formula; space group; method; remark; E_f [eV atom⁻¹]
In2B; Pnnm; DFT (PBE); -; 0.6
Ta3MoS5Se3; Cm; PBE+D3(BJ); -; -1.0
Zn2HfSnO6; R3; DFT (PBE); -; -2.0
GaIn3O6; R3; MACE-MPA-0 (machine-learned potential); -; -1.8
Sn2PbSi; P21/m; MACE-MPA-0 (machine-learned potential); -; 0.2
Mg3ZnO4; P4/mmm; optB88-vdW; -; -2.8
CuSnO2; P4mm; rev-vdW-DF2; -; -1.0
ScInAl2N4; P4/mmm; DFT (PBE); doubtful: it includes the strain energy of another functional's geometry; -0.8
AlTaO4; Cmc2_1; DFT (PBEsol); -; -2.8
Ba2ZrSnO6; P4/mmm; SCAN; doubtful: it includes the strain energy of another functional's geometry; -3.1
TiVCN; R3m; rev-vdW-DF2; -; -1.2
Ge4C; C2/m; DFT (PBEsol); -; 0.4